According to ωB97X-D3(BJ), the gas-phase abstraction Ru(cod)(CO)3 + O → Ru(cyclo[CH2CH2CHCHCH2CHCHCH])(CO)3 + OH (cod: 1,5-cyclooctadiene) has a Hirshfeld atomic charge of ruthenium in product 1 of 0.29 e, a d(O–H) of the new bond in the second product of 0.98 Å, a Mayer bond order (MBO) of the newly formed O–H bond in the second product of 0.99 and a q$_{Hirshfeld}$(O) in product 2 of -0.17 e.